First-principles data

Crystal, Symmetry, System, Functional, Remark, Result
V2CO, P63/mmc, -, r2SCAN+D3(BJ), -, density of states within about 0.2 eV of the Fermi energy 0.546 states/eV per atom
GaAl6NAs6, Cm, -1.2% [100] uniaxial strain, MACE-MPA-0 (machine-learned potential), -, strain energy 0.522 meV atom⁻¹; axial stress under uniaxial loading (tensile positive) -0.646 GPa
U2AsN2, P-3m1, -, SevenNet-0 (machine-learned potential), -, c44 55.99 GPa; VRH Poisson's ratio 0.322; longitudinal wave velocity of the polycrystalline aggregate 4.210 km/s; polycrystalline transverse sound velocity 2.156 km/s; Debye temperature from elastic constants 278.5 K
Ge2Al2S5, P-3m1, using the Ge2Ga2S5 cell parameters, HSE06, -, calculated minimum direct band gap 1.119 eV
SrRh2SiGe, Fmm2, I4mm-ordered, PBEsol, -, density of states within about 0.4 eV of the Fermi energy 0.349 states/eV per atom
CH6BF4N3, R3m, pressure: 1 GPa, HSE06+D3, doubtful, orientationally averaged effective hole mass (harmonic average) 3.397 m_e
Mo2V2S3Te5, P3m1, -, vdW-DF2, -, volume 25.6 Å³/atom
CaIn2Te4, I422, -1.5% equibiaxial strain in (001), HSEsol, -, calculated band gap 1.35 eV